When Sc2GaAl3N6 (space group Cm) is calculated with GGA-PBEsol, the minimum first-shell distance around Sc is 2.130 angstrom and the distance from Sc to its farthest first-shell neighbor is 2.239 angstrom. When ScNbVMo (space group Pm) is calculated with GGA-PBE, the minimum first-shell distance around Sc is 2.792 angstrom and the distance from Sc to its farthest first-shell neighbor is 3.515 angstrom. When ScAl2N3 (space group Cm) is calculated with GGA-PBE, the minimum first-shell distance around Sc is 2.025 angstrom and the distance from Sc to its farthest first-shell neighbor is 2.142 angstrom. We ran GGA-PBEsol on ScIn3N4 (space group Cm) and found that its minimum first-shell distance around Sc is 2.097 angstrom and its distance from Sc to its farthest first-shell neighbor is 2.103 angstrom. When Sc4Ir7Co (space group C2/m) is calculated with GGA-PBEsol, the minimum first-shell distance around Sc is 2.919 angstrom and the distance from Sc to its farthest first-shell neighbor is 3.172 angstrom. We ran GGA-PBE on La2ScLuO6 (space group Pm) and found that its minimum first-shell distance around Sc is 2.007 angstrom and its distance from Sc to its farthest first-shell neighbor is 2.048 angstrom. We ran GGA-PBEsol on La3Sc2N5 (space group C2/m) and found that its minimum first-shell distance around Sc is 2.211 angstrom and its distance from Sc to its farthest first-shell neighbor is 2.635 angstrom. We ran LDA on ScIn2AlO6 (space group Cm) and found that its minimum first-shell distance around Sc is 1.920 angstrom and its distance from Sc to its farthest first-shell neighbor is 2.179 angstrom. We ran GGA-PBEsol on YScSi2O7 (space group C2) and found that its minimum first-shell distance around Sc is 2.100 angstrom and its distance from Sc to its farthest first-shell neighbor is 2.140 angstrom. We ran GGA-PBEsol on ordered Sc0.75In0.25N (space group C2/m) and found that its minimum first-shell distance around Sc is 2.198 angstrom and its distance from Sc to its farthest first-shell neighbor is 2.284 angstrom. We ran r²SCAN on Y3Sc2AlN6 (space group Cm) and found that its minimum first-shell distance around Sc is 2.186 angstrom and its distance from Sc to its farthest first-shell neighbor is 2.422 angstrom. We ran GGA-PBE on ScB2N3 (space group Cm) and found that its minimum first-shell distance around Sc is 1.992 angstrom and its distance from Sc to its farthest first-shell neighbor is 2.116 angstrom. We ran r²SCAN on Y2ScAlN4 (space group P2/m) and found that its minimum first-shell distance around Sc is 2.253 angstrom and its distance from Sc to its farthest first-shell neighbor is 2.288 angstrom.